Relaxed structures from a DFT study of the aqueous cleavage of the Ge-Si bond of GeH2-Si on an edge of a ten-atom cage cut from silicon and capped with H, as on a (100) face, with Si elsewhere (a cluster model of SiGe) by HF2⁻; 3 further explicit waters

They can include metastable forms and fragments. Learned potentials proposed many of the starting structures.

The reactants' complex (2 F, 1 Ge, 23 H, 3 O and 9 Si atoms, charge -1, singlet), relaxed in B3LYP-D4 in a continuum of water:
38
pbc="F F F"
Si -2.426 -2.367 1.022
Si -1.853 -0.314 0.037
Si -0.261 0.737 1.404
Si 1.661 -0.597 1.565
Si 1.094 -2.667 2.511
Si -0.524 -3.734 1.185
Si 0.351 -4.119 -0.96
Si 0.91 -2.079 -1.974
Si -1.017 -0.751 -2.113
Ge 2.548 -0.964 -0.629
F 2.089 4.282 0.178
F 0.505 5.024 1.648
O -2.02 4.322 0.847
O -1.525 3.389 -1.749
O 1.156 2.821 -1.817
H -2.996 -2.14 2.379
H -3.464 -3.052 0.201
H -3.07 0.544 -0.068
H -0.849 0.935 2.759
H 0.101 2.069 0.862
H 2.68 0.084 2.415
H 2.304 -3.53 2.615
H 0.558 -2.467 3.887
H -0.898 -5.038 1.809
H 1.558 -4.986 -0.86
H -0.658 -4.837 -1.789
H 1.454 -2.327 -3.341
H -0.715 0.521 -2.824
H -2.062 -1.469 -2.898
H 3.831 -1.823 -0.545
H 2.936 0.385 -1.278
H 1.28 4.66 0.932
H -1.875 3.963 -0.056
H -1.121 4.568 1.155
H -2.028 2.61 -2.03
H -0.575 3.112 -1.788
H 1.529 3.34 -1.059
H 1.394 1.899 -1.631

The products' complex (2 F, 1 Ge, 23 H, 3 O and 9 Si atoms, charge -1, singlet), relaxed in B3LYP-D4 in a continuum of water:
38
pbc="F F F"
Si -0.138 -0.642 3.77
Si 1.86 0.369 3.065
Si 1.352 2.232 1.727
Si 0.141 1.564 -0.161
Si -1.838 0.53 0.548
Si -1.374 -1.331 1.898
Si -0.161 -2.967 0.729
Si 2.038 -2.339 0.181
Si 3.146 -1.246 1.945
Ge -0.338 3.372 -1.648
F -0.092 4.752 -0.328
F -0.646 1.897 -3.144
O -3.107 0.861 -3.493
O -2.157 -1.794 -2.973
O 0.239 -0.561 -3.483
H 0.166 -1.814 4.638
H -0.94 0.323 4.574
H 2.635 0.812 4.263
H 0.545 3.182 2.541
H 2.61 2.924 1.33
H 0.958 0.553 -0.88
H -2.667 0.114 -0.613
H -2.628 1.514 1.341
H -2.656 -1.949 2.349
H -0.89 -3.347 -0.514
H -0.079 -4.18 1.591
H 2.034 -1.476 -1.029
H 3.526 -2.287 2.942
H 4.407 -0.639 1.433
H -1.79 3.792 -1.93
H 0.748 3.94 -2.576
H -2.919 -0.079 -3.292
H -2.234 1.299 -3.361
H 2.806 -3.572 -0.157
H -1.248 -1.427 -3.106
H -2.198 -2.021 -2.032
H 0.915 -0.743 -2.813
H -0.025 0.384 -3.332
